Calculated properties

Q: What does ωB97M-V//ωB97X-D3(BJ) give for the gas-phase ion-pair formation e⁻ + TeCl(OEt) → TeCl⁻ + OEt⁺ (rearranged) + e⁻ (remark: not checked against measurements)?
A: The thermochemical threshold energy at 0 K is 6.12 eV.

Q: What does rev-vdW-DF2 give for pyrite-type PtP2 (Pa-3) (remark: not checked against measurements)?
A: The harmonic free energy of formation at 200 °C (from solid Pt and black phosphorus) is -0.673 eV/atom, the harmonic free energy of formation at 300 °C (from solid Pt and black phosphorus) is -0.665 eV/atom and the harmonic free energy of formation at 400 °C (from solid Pt and black phosphorus) is -0.656 eV/atom.

Task: estimate the G₀W₀@r2SCAN + r2SCAN relaxation energies result for an Er_Si center in 4H-SiC (Wyckoff 2a site, 4-fold coordinated by C, mean neighbour distance 1.88 Å) (remark: the host's gap may be too narrow; not converged with the cell's size; not checked against measurements; 4f levels left out).
Answer: transition level above valence band (0/-1) 0.88 eV

Task: estimate the r2SCAN+rVV10 result for polar orthorhombic (Pca21) ZrO2 with uncompensated vacancies on 1.56% of the O sites ((111) film at +2% biaxial strain, Zr32O63 cell, single domain, axis 1 the long one and 3 along the polarization as counted from fluorite) (remark: not checked against measurements).
Answer: elastic constant C11 306 GPa, elastic constant C22 363 GPa, elastic constant C33 353 GPa, elastic constant C23 110 GPa, elastic constant C13 81 GPa and elastic constant C12 109 GPa

Q: What does HSE06 ΔSCF on r2SCAN+rVV10 geometries give for an N atom (in C6H6N; bonded to H and C, and to Hf of the surface; accepting an H bond from O) of the adsorbed product of the step OH* + aniline → NHPh* + H2O on hydroxylated monoclinic HfO2(-111), with 2.3 terminal OH and 2.3 bridging OH per nm² (coverage 0.76 per nm²) (remark: its lab check passed, but had no case like this; the product may have lower forms)?
A: The core-level N 1s binding energy (from the vacuum level of the adsorbate-free surface, calibrated to one measured line) is 402.49 eV.

Q: What does transition-state theory on rev-vdW-DF2//r2SCAN+rVV10 give for the reaction N-H* + Ru(EtCp)2 → N-Ru(EtCp)* + EtCpH (Ru(EtCp)2 = bis(ethylcyclopentadienyl)ruthenium) at a full inhibitor layer of pivalic acid (bound by tBuCOOH + NH2* → C5H9O2* + NH3; 3.4 per nm²) on amorphous Si₃N₄ with surface densities of 4.3 NH₂ and 4.3 NH per nm² (lateral cell area 1.16 nm², under 10 Pa of gas) (remark: not checked against measurements; a structure isn't fully relaxed; from a constrained structure, not a true saddle; its edge-sharing tetrahedra may be unusually reactive; one patch of a glass that a learned potential made; the slab has a lower form; with estimated vibrations)?
A: The log10 of the rate constant of the reaction from the adsorbed state in s⁻¹ (250 °C) is -80.9.

Task: estimate the PBE0-D3(BJ)//ωB97X-D3(BJ) result for the gas-phase reaction e + PtOCl₂ → PtCl₂ + O⁺ + 2e (remark: not checked against measurements; a ground state's spin is unsure).
Answer: thermochemical threshold energy at 0 K 16.35 eV

Task: estimate the LAK result for Cl on O's site in a stack of amorphous HfO2 between TaN(001) electrodes (2.0 Å from the electrode's outer plane at interface 1, at a site bonded to 3 Hf + 1 Ta, 8.0×10¹³ per cm²) (remark: one site in one model).
Answer: number of Bader electrons that the electrode gains from the defect 0.35 and Bader charge of the Cl atom -0.75 e

Task: estimate the scalar-relativistic MP2 result for a two-atom system of uncharged Cs and Ta in free space (lowest electronic state found, relative to the separated-atom limit) (remark: not checked against measurements; lacks spin-orbit coupling, which matters here).
Answer: interaction energy (1.2 Å apart) 139.6 eV, interaction energy (1.3 Å apart) 94.70 eV, interaction energy (1.4 Å apart) 64.19 eV, interaction energy (1.5 Å apart) 43.13 eV, interaction energy (1.6 Å apart) 28.98 eV and interaction energy (1.8 Å apart) 12.89 eV

Task: estimate the RPBE result for a single Ir adatom on Ru(0001), with a full layer of H in fcc hollows (including any reaction with the surface) (remark: the same calculation in r2SCAN+rVV10 missed its lab check; it reacts with the surface, and a lower structure may well be missing).
Answer: binding energy against the free atom (positive if bound) 4.99 eV

Task: estimate the r2SCAN with semicore states result for an O atom (bonded to 4 Ga at 1.91 to 2.04 Å) in amorphous-phase Ga₂O₃ (sample 3, generated by quenching, no defect introduced) (remark: such values missed their lab check; a learned potential made the glass).
Answer: quadrupole coupling C_Q of ¹⁷O 2.24 MHz

Task: estimate the r2SCAN-D4//ωB97X-D3(BJ) result for the gas-phase ion-pair formation e⁻ + CFClI → CFCl⁺ + I⁻ + e⁻ (remark: not checked against measurements).
Answer: thermochemical threshold energy at 0 K 8.36 eV

Q: What does ωB97M-V/SMD//B3LYP-D4 give for the transition state in the aqueous cleavage of the Ge-H bond of GeH(GeH3)2-H (a cluster model of germanium) by HF (3 further explicit waters, etchant at 1 mol/L, direct path with no adduct; at this point: Ge-F forms, Ge-H breaks and 4 H transfers)?
A: The Ge-H Wiberg bond order (bond to the leaving group) is 0.46, the intrinsic atomic orbital charge on the central Ge is 0.39 e, the intrinsic atomic orbital charge on the leaving H is -0.23 e and the Ge-F Wiberg bond order (forming bond) is 0.28.

Task: estimate the optB86b-vdW result for a parallel bilayer of MoSe2 on WSe2 in AbA AbA stacking (bottom-up stacking notation, uppercase anions, strained into a commensurate 1×1 cell) (remark: not checked against measurements).
Answer: electrostatic potential step (vacuum above minus below) -19.1 mV

Q: What does ωB97X-D3(BJ) give for the product complex of the gas-phase reaction Zr(N(CH3)2)4 + SiH3OH → Zr(N(CH3)2)3(OSiH3) + HN(CH3)2 (singlet; second reactant: a molecular model of a lone silanol, in its smallest model; surface modeled: silica)?
A: The entropy at 298 K and 1 bar relative to the separated reactants is -182.8 J/(mol K) and the total Hirshfeld charge on the first reactant's atoms is 0.22 e.

Q: What does r²SCAN give for an H atom (neighbours Ga at 1.55 Å (which has 3 O); nearest O at 2.77 and 2.81 Å) at an O vacancy holding one H (charge -1; as H on metal; the missing O was bonded to 2 Ga and 2 Zn; nearest metals Ga at 1.8 Å, Zn at 2.6 Å, Zn at 2.8 Å, Zn at 3.3 Å and Zn at 3.4 Å) in amorphous Ga-Zn-O with Ga:Zn = 1:2 (remark: such values missed their lab check, which had only other elements; a learned potential made the glass; metals trap two of the electrons, and in HSE06 such forms are almost never as stable as charge +1; includes a lasting rearrangement of the glass)?
A: The quadrupole coupling C_Q of ²H is 0.080 MHz and the field-gradient asymmetry η is 0.04.